Computed values

Formula & Symmetry & Case & Functional & Result \\
\hline
GeSi2 & No. 164 & - & AM05 & calculated band gap 0.51 eV \\
Ag3Ni2 & No. 164 & - & GGA-PBEsol & magnetic moment 0.06 μB/atom \\
NiCo2RuSi8 & No. 47 & - & r2SCAN+rVV10 & calculated band gap 0.00 eV \\
Nb2Se3Te & No. 156 & - & PBE+D3(BJ) & mean atomic volume 21.7 Å3/atom \\
NiCo3Fe2 & No. 8 & +2.25% biaxial strain in the (100) plane & SevenNet-0 (machine-learned potential) & mean atomic volume 11.2 Å3/atom \\
WSSe & - & freestanding sheet, -1% biaxial strain in its plane & GFN1-xTB (tight binding) & strain energy Es 2.526 meV atom⁻¹; mean normal membrane stress (tension positive) -1.360 N/m \\
PtLi2 & No. 194 & - & GGA-PBEsol & density of states N(E) averaged over approximately EF ± 0.2 eV 0.152 states/eV per atom \\
Ni5Gd2B4 & No. 12 & - & PBE+U & mean atomic volume 12.1 Å3/atom \\
HfGe2SiO8 & No. 65 & - & MACE-MPA-0+D3(BJ) (machine-learned potential) & mean atomic volume 9.8 Å3/atom \\
SnCs4PI3 & No. 187 & +0.5% uniaxial strain along [0001] & SevenNet-l3i5+D3(BJ) (machine-learned potential) & strain energy Es 0.114 meV atom⁻¹; uniaxial stress σ (positive in tension) 0.135 GPa \\
AlGa3PAs3 & No. 8 & - & GGA-PBE & hole effective mass mh* harmonically averaged over directions 0.120 m_e \\
Ga2Al2SnO8 & C2/m & - & GGA-PBEsol & mean atomic volume 11.2 Å3/atom \\